Simulation summary

When Rb₂AuTl (space group #225) (wavelength: 633, thickness: 10) is calculated with PBEsol, the redness a* is 66, the yellowness b* is 3, the chroma C* is 66, the share of sunlight that a flat surface absorbs is 34 %, the transmittance of daylight through a film 10 nm thick is 91 % and the width of the hyperbolic range of photon energy is 0.00 eV.